Computed values

Calculations on the magnesium-hydrogen pair (Mg_Hf–Hᵢ) in ordered Hf₀.₅Zr₀.₅O₂ in Pc, monoclinic (M_tot = 0 μ_B at q = +1, M_tot = 1 μ_B at q = 0) with HISS (remark: one charge is never the lowest (negative U)) yield a ΔQ in the one-dimensional configuration coordinate diagram (+1/0) of 5.70 amu^½ Å and a maximum displacement of any atom between the q = +1 and q = 0 geometries of 0.99 Å.
Calculations on Be on B's site in h-BN in P63/mmc (net spin 1 μB at charge 0 and 0 μB at charge -1) with r²SCAN yield a ΔQ in the one-dimensional configuration coordinate diagram (0/-1) of 0.81 amu^½ Å and a maximum displacement of any atom between the q = 0 and q = -1 geometries of 0.03 Å.
With r²SCAN, we obtain for a chlorine substitutional on carbon (Cl_C) in 3C-SiC (M_tot = 1 μ_B at q = +2, M_tot = 0 μ_B at q = +1) a ΔQ in the one-dimensional configuration coordinate diagram (+2/+1) of 0.27 amu^½ Å and a maximum displacement of any atom between the q = +2 and q = +1 geometries of 0.02 Å.
Calculations on the carbon-carbon pair (C_Ge–C_Ge) in α-Ge (M_tot = 1 μ_B at q = -1, M_tot = 0 μ_B at q = -2) with HSE (remark: the spin is unsure; the pair isn't bound at some charges) yield a ΔQ in the one-dimensional configuration coordinate diagram (-1/-2) of 1.50 amu^½ Å and a maximum displacement of any atom between the q = -1 and q = -2 geometries of 0.17 Å.
Calculations on interstitial H defect near the a-SiO₂/β-Ga₂O₃ interface with (010) orientation (2.1 Å into the β-Ga2O3 from interface 2, bonded to 1 O at charge +1, bonded to 1 O at charge -1) with HSE (remark: one site in one model; one charge is only metastable; the H stays a proton, with its electrons on the stack's own atoms; this method missed its lab check; includes rebonding) yield a ΔQ = (Σ m_i ΔR_i²)^½ between charge states +1 and -1 of 10.6 amu^½ Å.
With DD-r2SCAN, we obtain for the tungsten-zinc pair (W_In–Zn_Ga) in ZnGaInO₄ in P2/m, monoclinic (ordered cation arrangement, at the In site with 6 O nearest neighbours, mean distance 2.19 Å, net magnetization 1 μB in charge state +1 and 2 μB in charge state 0, metastable structure in charge state +1) a ΔQ in the one-dimensional configuration coordinate diagram (+1/0) of 1.90 amu^½ Å and a maximum displacement of any atom between the q = +1 and q = 0 geometries of 0.13 Å.
With HSE, we obtain for O_i near the a-Al₂O₃/a-InGaZnO₄ interface (site 1.5 Å deep on the a-InGaZnO₄ side of interface 2, coordination 1 Al + 1 O for q = 0, 1 Al + 2 In for q = -2) (remark: one site in one model; a metastable level; the glass itself may hold the carrier; not converged with the cell's size; this method missed its lab check; includes rebonding) a ΔQ = (Σ m_i ΔR_i²)^½ between charge states 0 and -1 of 15.0 amu^½ Å.
With r²SCAN, we obtain for the vacancy-hydrogen pair (V_Si–Hᵢ) in alpha-quartz SiO₂ (spin magnetic moments of 1 and 0 μB in charge states 0 and -1, respectively, metastable in charge state -1) a ΔQ in the one-dimensional configuration coordinate diagram (0/-1) of 4.02 amu^½ Å and a maximum displacement of any atom between the q = 0 and q = -1 geometries of 0.53 Å.
With HSE, we obtain for a niobium substitutional on germanium (Nb_Ge) in tetragonal GeO₂ (M_tot = 0 μ_B at q = +1, M_tot = 1 μ_B at q = 0) a ΔQ in the one-dimensional configuration coordinate diagram (+1/0) of 1.01 amu^½ Å and a maximum displacement of any atom between the q = +1 and q = 0 geometries of 0.06 Å.
With HISS, we obtain for B on Si's site next to a vacancy of Si in zinc-blende SiGe in F-43m (an ordered alloy, net spin 1 μB at charge 0 and 2 μB at charge -1) (remark: the spin is unsure) a ΔQ in the one-dimensional configuration coordinate diagram (0/-1) of 2.18 amu^½ Å and a maximum displacement of any atom between the q = 0 and q = -1 geometries of 0.12 Å.
With HSE, we obtain for the aluminum-silicon pair (Al_Si–Si_N) in β-Si₃N₄ in P6₃/m, hexagonal (N sublattice position coordinated by 3 Si atoms, mean separation 1.73 Å, total spin magnetization 0 μB (charge state +2), 1 μB (charge state +1)) (remark: it has rearranged away from the named sites; one charge is never the lowest (negative U)) a ΔQ in the one-dimensional configuration coordinate diagram (+2/+1) of 4.42 amu^½ Å and a maximum displacement of any atom between the q = +2 and q = +1 geometries of 0.54 Å.
With DD-r2SCAN, we obtain for a manganese substitutional on tin (Mn_Sn) in rutile SnO₂ in P4₂/mnm, tetragonal (M_tot = 3 μ_B at q = 0, M_tot = 4 μ_B at q = -1) a ΔQ in the one-dimensional configuration coordinate diagram (0/-1) of 1.77 amu^½ Å and a maximum displacement of any atom between the q = 0 and q = -1 geometries of 0.18 Å.
With DD-r2SCAN, we obtain for a copper substitutional on magnesium (Cu_Mg) in B1 MgO (M_tot = 2 μ_B at q = +1, M_tot = 1 μ_B at q = 0) a ΔQ in the one-dimensional configuration coordinate diagram (+1/0) of 1.34 amu^½ Å and a maximum displacement of any atom between the q = +1 and q = 0 geometries of 0.15 Å.
Calculations on interstitial O near the interface of amorphous HfO2 on amorphous InGaZnO4 (5.5 Å into the amorphous HfO2 from interface 2, bonded to 2 Hf + 1 O at charge +2, bonded to 3 Hf at charge -2) with HSE (remark: one site in one model; the defect moves or rebonds away from this site; not converged with the cell's size; this method missed its lab check; includes rebonding) yield a ΔQ = (Σ m_i ΔR_i²)^½ between charge states 0 and -2 of 17.5 amu^½ Å.
Calculations on a nickel substitutional on lanthanum (Ni_La) in A-type La₂O₃ (M_tot = 4 μ_B at q = +1, M_tot = 3 μ_B at q = 0) with HSE (remark: the same atoms are lower as another defect) yield a ΔQ in the one-dimensional configuration coordinate diagram (+1/0) of 3.62 amu^½ Å and a maximum displacement of any atom between the q = +1 and q = 0 geometries of 0.25 Å.
Calculations on the aluminum-chromium pair (Al_Si–Crᵢ) in diamond cubic Si in Fd3̄m, cubic (M_tot = 4 μ_B at q = +1, M_tot = 5 μ_B at q = 0) with r²SCAN yield a ΔQ in the one-dimensional configuration coordinate diagram (+1/0) of 0.90 amu^½ Å and a maximum displacement of any atom between the q = +1 and q = 0 geometries of 0.06 Å.
With HISS, we obtain for a carbon substitutional on oxygen (C_O) in wurtzite ZnO in P6₃mc, hexagonal (M_tot = 2 μ_B at q = 0, M_tot = 1 μ_B at q = -1) a ΔQ in the one-dimensional configuration coordinate diagram (0/-1) of 2.93 amu^½ Å and a maximum displacement of any atom between the q = 0 and q = -1 geometries of 0.15 Å.
Calculations on the aluminum-vacancy pair (Al_Ga–V_O) in beta-Ga₂O₃ (CN(Ga site) = 6 O at 2.00 Å on average, CN(O site) = 3 Ga at 1.87 Å on average, total moment 1 μ_B in the +1 charge state and 0 μ_B in the 0 charge state, using the metastable structure of the +1 charge state) with DD-r2SCAN (remark: one charge is never the lowest (negative U); the pair isn't bound at some charges) yield a ΔQ in the one-dimensional configuration coordinate diagram (+1/0) of 3.47 amu^½ Å and a maximum displacement of any atom between the q = +1 and q = 0 geometries of 0.26 Å.
With HISS, we obtain for a gold substitutional on zirconium (Au_Zr) in monoclinic ZrO₂ (M_tot = 1 μ_B at q = 0, M_tot = 0 μ_B at q = -1) (remark: one charge is never the lowest (negative U)) a ΔQ in the one-dimensional configuration coordinate diagram (0/-1) of 2.83 amu^½ Å and a maximum displacement of any atom between the q = 0 and q = -1 geometries of 0.18 Å.
With DD-r2SCAN, we obtain for a silicon substitutional on yttrium (Si_Y) in bixbyite Y₂O₃ (Y site, CN = 6 (O), d_avg = 2.28 Å, M = 1 μB (q = 0), 0 μB (q = -1), metastable at q = -1) (remark: one charge is never the lowest (negative U)) a ΔQ in the one-dimensional configuration coordinate diagram (0/-1) of 2.51 amu^½ Å and a maximum displacement of any atom between the q = 0 and q = -1 geometries of 0.15 Å.
Calculations on the aluminum-lithium pair (Al_Ga–Li_Ga) in wurtzite GaN in P6₃mc, hexagonal (M_tot = 2 μ_B at q = 0, M_tot = 1 μ_B at q = -1) with r²SCAN yield a ΔQ in the one-dimensional configuration coordinate diagram (0/-1) of 0.92 amu^½ Å and a maximum displacement of any atom between the q = 0 and q = -1 geometries of 0.11 Å.
With HSE, we obtain for the lanthanum-copper pair (La_Hf–Cuᵢ) in baddeleyite-type HfO₂ (M_tot = 1 μ_B at q = +1, M_tot = 0 μ_B at q = 0) a ΔQ in the one-dimensional configuration coordinate diagram (+1/0) of 6.60 amu^½ Å and a maximum displacement of any atom between the q = +1 and q = 0 geometries of 0.68 Å.